Compound; Symmetry; Theory; Remark; Total magnetic moment per atom [μB per atom]
La2NiO2; I4/mmm; DFT (r2SCAN); doubtful: the cell's symmetry or starting geometry may have kept it from a lower structure; 0.21
Ge2NiF6; P-3; MS1; -; 0.22
MoFe2InN; P4/mmm; r²SCAN+SOC; -; 0.82
Y3Co2Zn; P4/mmm; PBEsol+SOC; -; 0.12